Task: estimate the r2SCAN result for Cs2PdF6 (Fm-3m).
Answer: average electron effective mass 5.30 mₑ

Q: What does r2SCAN give for Zr5Cr (C2/m)?
A: The E_f is 0.1 eV atom⁻¹.

Q: What does r2SCAN give for Zr4CuInN2 (P-6m2)?
A: The calculated band gap is 0.0 eV.

Task: estimate the r²SCAN+U result for Cu2RhO2(SeO4) (C2/c).
Answer: Se-site V_zz -10.4 ×10²¹ V/m² and Se-site field-gradient asymmetry parameter 0.63

Task: estimate the r²SCAN+U+rVV10 result for Tl2MoI4Cl2 (P-1).
Answer: m_e* at 8° from b 0.83 mₑ and electron effective mass along a 3.0 mₑ

Q: What does r²SCAN+U give for TaMoO4 (I4_1md)?
A: The band gap pressure coefficient is -14.7 meV/GPa, the calculated dE_g/d ln V is 3.45 eV, the calculated hydrostatic deformation potential of the lowest direct gap (dE/d ln V) is 0.97 eV, the logarithmic volume derivative of the magnetic moment is 0.10 and the bulk modulus B is 234 GPa.

Q: What does r2SCAN give for Ca2Al3 (Fdd2)?
A: The Ca-site V_zz is 0.71 ×10²¹ V/m², the Ca-site field-gradient asymmetry parameter is 0.98, the Ca quadrupolar coupling magnitude is 0.698 MHz and the maximum calcium nuclear quadrupole resonance (NQR) frequency is 0.134 MHz.

Q: What does r²SCAN+rVV10 give for TiAs2Te6 (C2/m)?
A: The d_NN(Ti–Te) is 2.75 Å and the d_NN(As–Te) is 2.81 Å.

Q: What does r2SCAN give for RbGe3NbO9 (P-6c2)?
A: The number of electrons in occupied 4d states per Nb atom is 2.5, the band center ε_4d − E_VBM of occupied Nb states is -3.48 eV, the number of electrons in occupied 2p states per O atom is 5.0 and the band center ε_2p − E_VBM of occupied O states is -2.18 eV.

Task: estimate the r2SCAN result for EuYbSi4N7 (P6_3mc).
Answer: real part of the dielectric function at 633 nm 5.5 and imaginary permittivity ε″ at 633 nm 0.10

Task: estimate the r2SCAN result for Mg6Rh2Pd (P-3m1).
Answer: product of resistivity and electron mean free path along the least favourable axis 22.1 ×10⁻¹⁶ Ω m²

Task: estimate the r²SCAN shifted to the HSE06 gap result for Ba2WMoO8 (I-4).
Answer: E_onset (direct absorption, α = 1/μm) 5.77 eV, calculated excess of the optical onset over the energy gap 0.08 eV, E_onset (direct absorption, α = 10/μm) 5.89 eV, absorption coefficient at 589 nm from direct transitions 0.00 per μm and ideal solar cell efficiency η (thickness L = 0.5 μm, direct absorption) 0.0 %

Task: estimate the r2SCAN result for NiPt12Zn3 (P4/mmm).
Answer: PDOS(E_F) of nickel 3d orbitals per eV per atom of Ni 1.76, PDOS(E_F) of platinum 5d orbitals per eV per atom of Pt 0.84 and PDOS(E_F) of zinc 3d orbitals per eV per atom of Zn 0.012

Task: estimate the r²SCAN+rVV10 result for K3AsSe3 (P213).
Answer: As-site V_zz -15.9 ×10²¹ V/m², As-site field-gradient asymmetry parameter 0.00, As quadrupolar coupling magnitude 120 MHz, maximum arsenic nuclear quadrupole resonance (NQR) frequency 60.0 MHz, Se-site V_zz 39.6 ×10²¹ V/m² and Se-site field-gradient asymmetry parameter 0.10

Q: What does r2SCAN give for Ti3Ni4Al (P4/mmm)?
A: The total magnetic moment per atom is 0.0 μB/atom.

Q: What does r²SCAN+rVV10 give for C14H10N4O4 (P-1)?
A: The E above hull is 279 meV atom⁻¹, the crystal binding energy relative to isolated atoms is 5.25 eV atom⁻¹ and the mass density is 1.55 g/cm3.